formula	system	functional	remark	result
Pt(MeCp)Me3 adsorbed on fluorinated monoclinic ZrO2(-111), with 18.0 F per nm²	coverage 0.75 per nm², intact	rev-vdW-DF2//r²SCAN+rVV10	not checked against measurements; the surface is metastable, as it has a lower form; a bond of the surface opens	adsorption energy (negative if bound) -0.58 eV
3-hexyne adsorbed on bare Ru(0001)	coverage 0.99 per nm², intact	vdW-DF2	the same calculation in r2SCAN+rVV10 missed its lab check	adsorption energy (negative if bound) -1.78 eV
cyclo[CH(SiH3)CHCHCHCH] adsorbed on Si-terminated MnP-type RhSi(011) (axes b < a < c)	-	RPBE//rev-vdW-DF2	the same calculation in rev-vdW-DF2 missed its lab check; a pose with a barely broken bond is lower; some starts fell apart, so it may be short-lived	adsorption energy (negative if bound) -0.18 eV; formation energy (against SiH4(g), CH4(g) and H2(g)) 6.49 eV
HCOOH on the (110) surface of molybdenum precovered with 6.2 oxygen atoms per nm²	1.12 nm² cell	RPBE//rev-vdW-DF2	the same calculation in rev-vdW-DF2 missed its lab check on clean surfaces; the layer rearranges into a higher form than its reference, and a lower one may exist	adsorption energy (negative if bound) -0.10 eV; change in adsorption energy from the clean surface (positive if weaker) 0.57 eV